Calculated properties

r²SCAN+rVV10//rev-vdW-DF2 run on step CH₃CH(CH₃)OH* → CH₃CH(CH₃)O* + H* on TMM-precovered Ru(0001) (2.9 TMM/nm²), 1.02 nm² cell, tmm: trimethylenemethane (remark: the same calculation in rev-vdW-DF2 missed its lab check on clean surfaces' barriers; it binds differently on the clean surface) finished: energy of the transition state less that on the clean surface, both relative to the gas = 0.80 eV
DD-r²SCAN run on hafnium zirconate (No. 7), Mg-vacancy pair (Mg_{Hf}–V_{O}), alloy with ordered site occupancies, energetically preferred defect structure taken separately for each charge (remark: a doubtful electronic state; not checked against measurements) finished: transition level above valence band (0/-1) = 4.78 eV, pressure coefficient of the transition level's height above the valence band (0/-1) = 2 meV/GPa, pressure coefficient of the transition level's depth below the conduction band (0/-1) = 12 meV/GPa
harmonic transition-state theory on rev-vdW-DF2 run on the reaction AlH(CH3)2* → Al(CH3)2* + H* on Al-terminated Al3Ta(110) precovered with 3.6 N(CH3)2 per nm², 1.4 nm² cell (remark: this method missed its lab check on clean surfaces' barriers; the layer rearranges into a higher form than its reference, and a lower one may exist) finished: log10 of the backward rate constant in s⁻¹ (300 °C, per site at unit coverages) = 7.0
RPBE run on a single Pt adatom on Mo(100) (remark: the same calculation in r2SCAN+rVV10 missed its lab check on metal adatoms) finished: adsorption energy from the free atom (negative if bound) = -5.917 eV
PBEsol on HSE06 geometries run on monoclinic zirconium oxide (No. 14), Cl-Si pair (Cl_{O}–Si_{Zr}), charge 0, spin 1/2, on the O site with 3 Zr at a mean 2.09 Å, about C1 symmetry, nucleus: Zr with 7 O at 2.07 to 2.27 Å, 3.18 Å from the atom with the most spin (remark: not checked against measurements; this charge is never the stable one) finished: quadrupole coupling eQVzz/h of ⁹¹Zr = -13.9 MHz
DFT-HSE06 run on rhombohedral barium titanium oxide, Ag replacing Ti (Ag_{Ti}) (remark: less sure for a partly filled d or f shell; the host's gap is unsure) finished: transition level above valence band (+1/-1) = 0.77 eV, transition level below conduction band (+1/-1) = 3.39 eV, transition level above valence band (-1/-2) = 1.25 eV, transition level below conduction band (-1/-2) = 2.91 eV, transition level above valence band (-2/-3) = 1.97 eV, transition level below conduction band (-2/-3) = 2.18 eV
TASK run on a Si dangling bond (backed by three Si) with Al in place of the Si near the interface of SiO2 on Si0.75Ge0.25(001) strained to Si, 0.8 Å into the Si0.75Ge0.25 from interface 2 (remark: one site in one model; one charge is only metastable; the same calculation in HSE06 missed its lab check) finished: transition level above valence band of Si0.75Ge0.25 (0/-1) = 0.99 eV
HSE06 on r²SCAN+rVV10 geometries run on monoclinic (P21/c) Hf0.5Zr0.5O2 with Tb on 6.25% of the cation sites and compensating vacancies on 1.56% of the O sites, stress-free, one quasi-random Hf15Zr15Tb2O63 cell (remark: not checked against measurements; 4f levels left out) finished: highest filled level relative to the polar Pca21 phase's (aligned at the anions) = 0.05 eV, lowest empty level relative to the polar Pca21 phase's (aligned at the anions) = 0.46 eV
r²SCAN on HSE06 geometries run on cubic indium sesquioxide, Ti-O pair (Ti_{In}–Oᵢ), charge +2, spin 1/2, on the In site with 6 O at a mean 2.19 Å, about C1 symmetry, nucleus: O with 1 Ti at 1.92 Å and 3 In at 2.23 to 2.36 Å, 2.46 Å from the atom with the most spin (remark: in a test radical the isotropic part was over 25% off the all-electron value) finished: isotropic ¹⁷O hyperfine coupling a = -3.44 MHz, axial ¹⁷O hyperfine coupling b (A∥ = a + 2b) = -7.23 MHz
r²SCAN+rVV10 run on clean (010)-oriented NiSi surface (Pnma convention, b shorter than a and c), In atom (bonded to Cl, and to Si of the surface) of intact adsorbed InCl3, adsorption density 0.89 nm⁻² (remark: the thin slab distorts; the surface is metastable, as it has a lower form; partly dissociated, with a bond stretched by over 18%; at best metastable, as a reacted form is lower) finished: bond length In-Cl = 2.48 Å, bond length In-Si (to the surface) = 2.65 Å, height above the adsorbate-free surface's top heavy atom = 2.0 Å
DFT-r2SCAN run on alpha-Al2O3 (R-3c), Mg on Al's site next to interstitial H, net spin 1 μB at charge -1 and 0 μB at charge -2, in a metastable form at charge -1 (remark: one charge is never the lowest (negative U); the pair isn't bound at some charges; such energies were too low in their lab check) finished: vertical emission energy if radiative (electron capture at charge -1) = 0.22 eV, vertical photoionization energy (electron release from charge -2) = 5.03 eV, vertical emission energy if radiative (hole capture at charge -2) = 2.12 eV, vertical photoionization energy (hole release from charge -1) = 6.93 eV
DFT-r2SCAN run on In-Zn-O in the amorphous phase (In:Zn at. ratio 2:1), O atom (of those within 4 Å) whose 1s level changes most at an O vacancy holding one H (charge -1; with two electrons trapped on metals) (remark: such values missed their lab check; a learned potential made the glass; most sites may ionize in a larger cell; some sites aren't minima in HSE06; some sites include a lasting rearrangement of the glass; most sites are probably less stable than at charge +1) finished: size of the quadrupole coupling C_Q of ¹⁷O (mean over the 3 sites where it's bonded to 3 In and 1 Zn) = 2.32 MHz, size of the quadrupole coupling C_Q of ¹⁷O (mean over the 5 sites where it's bonded to 4 In) = 2.34 MHz
harmonic transition-state theory on rev-vdW-DF2 run on the reaction Si2Cl6* → 2 SiCl3* on Si-terminated Mo3Si(110) precovered with 5.9 Br per nm², 1.35 nm² cell (remark: this method missed its lab check on clean surfaces' barriers; the layer rearranges into a higher form than its reference, and a lower one may exist; a lower path may have been missed; may be too fast, as any rise to the separated fragments isn't counted; further bonds break past the saddle) finished: log10 of the forward rate constant in s⁻¹ (200 °C) = -12.6, log10 of the forward rate constant in s⁻¹ (300 °C) = -8.3, log10 of the forward rate constant in s⁻¹ (400 °C) = -5.3, log10 of the reaction probability per collision from the gas (300 °C, if the layer doesn't block it) = -22.3
binary-encounter-Bethe (BEB) theory on G0W0 levels//ωB97X-D3(BJ) run on gaseous Te(SiH3)Cl, name: chloro(silyl)tellurium (remark: not checked against measurements) finished: total electron-impact ionization cross section at 10 eV = 0.419 Å², total electron-impact ionization cross section at 12 eV = 1.25 Å², total electron-impact ionization cross section at 15 eV = 3.46 Å², total electron-impact ionization cross section at 20 eV = 6.94 Å², total electron-impact ionization cross section at 30 eV = 11.2 Å², total electron-impact ionization cross section at 50 eV = 13.7 Å²
ωB97X-D3(BJ) run on gaseous Fe(CO)4(PF3), name: tetracarbonyl(trifluorophosphine)iron finished: zero-point energy = 1.248 eV
r²SCAN on r²SCAN+rVV10 geometries run on amorphous-phase Ta₂O₅, reaction Ta-O + HCl → Ta-Cl + H-O of one molecule with one Ta-O bond, for cleavage of one 1.89 Å bond selected for a low transition-state energy, where the attacked Ta has 5 O neighbors and the departing O has 2 Ta neighbors, with an Ta–O–Ta angle of 160° (remark: not checked against measurements; a learned potential made the glass; the search is unsure in glasses with a metal) finished: energy of the molecule beside the bond before it reacts (relative to the free gas and the empty glass) = 0.42 eV
HSE06+rVV10 on r²SCAN+rVV10 geometries run on Pb single atom on a free-standing 1H-WSe₂ monolayer with a single O-for-Se substitution in the top Se layer (remark: not checked against measurements; assumes that the spin changes freely) finished: barrier to pass through the sheet from where it lands (from above) = 5.55 eV, barrier to pass through the sheet from where it lands (from below) = 5.32 eV
ωB97M-V/SMD//B3LYP-D4 with 12 explicit outer waters plus a DLPNO-CCSD(T) correction found without them run on loss of H⁺ and H₂O from the neutral complex [Ag(C₂H₃O₂)(H₂O)₂] to form [Ag(C₂H₃O₂)(OH)]⁻ in water, ligand, in any protonation state: acetate (remark: the same calculation in ωB97M-V/SMD missed its lab check; the method's mean absolute error on like measurements is 1.9 log units) finished: pKa at 25 °C = 11.3
r²SCAN+rVV10 run on Pca2₁ ZrO₂:N (3.12% anion-site substitution, 1.56% of O sites vacant for charge compensation), sharing the in-plane lattice of the polar phase's (001) film at -2% biaxial strain, in the orientation where its own energy is lowest, Zr₃₂O₆₁N₂ computational cell finished: mean Bader charge of Zr = 2.67 e, mean Bader charge of O = -1.35 e, mean Bader charge of N = -1.69 e
DFT-r2SCAN run on wurtzite AlN co-doped with Ca (8.33% of cation sites) and Ti (8.33% of cation sites), ε = +2% (biaxial), (0001) film, Al₄₀Ca₄Ti₄N₄₈ SQS supercell, collective wurtzite-to-wurtzite inversion via the layered-hexagonal geometry (remark: the same calculation in r2SCAN+rVV10 missed its lab check; real films switch at far lower fields) finished: intrinsic coercive field from the path's steepest slope (forward) = 24.5 MV/cm, intrinsic coercive field from the path's steepest slope (backward) = 23.1 MV/cm
DFT-r2SCAN run on In-Ga-O in the amorphous phase (In:Ga at. ratio 1:2), Ga atom (bonded to 4 O; 3.67 Å from the defect) at interstitial H (charge -1; as a hydroxyl; nearest metals Ga at 2.5 Å, Ga at 2.5 Å, Ga at 2.5 Å, Ga at 2.6 Å and In at 2.8 Å) (remark: not checked against measurements; a learned potential made the glass; metals trap two of the electrons, and in HSE06 such forms are almost never as stable as charge +1; includes a lasting rearrangement of the glass; without the cell's charged background, about 0.2 eV higher per unit of positive charge; with the core hole its sign may differ) finished: initial-state Ga 1s binding-energy shift (relative to its element's mean in the defect-free film) = 0.23 eV, initial-state Ga 1s binding-energy shift (relative to the same atom without the defect) = 0.06 eV
RPBE//r²SCAN+rVV10 run on Cl-covered ZrN(100) at a coverage of 19.1 Cl atoms/nm², starting from the clean surface, reaction Cl(g) → Cl(surface), surface unit cell of 0.84 nm² (remark: not checked against measurements; a rebuilt layer, which a real surface needn't reach; its electronic state is in doubt; the slab may be too thin) finished: mean reaction energy (from zero up to this coverage) = -3.04 eV
DFT-HSE06 run on cubic yttrium(III) oxide, Al-N pair (Al_{Y}–N_{O}), charge +2, spin 1/2, on the Y site with 6 O at a mean 2.28 Å, about C1 symmetry, nucleus: Al with 3 O at 1.78 to 1.81 Å and 1 N at 1.92 Å, part of the defect, 1.92 Å from the atom with the most spin (remark: the isotropic part lacks core polarization) finished: principal ²⁷Al hyperfine value (smallest in size) = -25.9 MHz, principal ²⁷Al hyperfine value (middle in size) = -26.8 MHz, principal ²⁷Al hyperfine value (largest in size) = -28.2 MHz
HSE06-D3(BJ) on r²SCAN+rVV10 geometries run on bilayer of boron phosphide on WSSe (Se-W-S from the bottom) midway between AbA Bc and AbA Ca stacking, sites labeled bottom to top, uppercase for anions and lowercase for cations, strained to the same lattice parameter (remark: not checked against measurements) finished: electrostatic potential step (vacuum above minus below) = -639.7 mV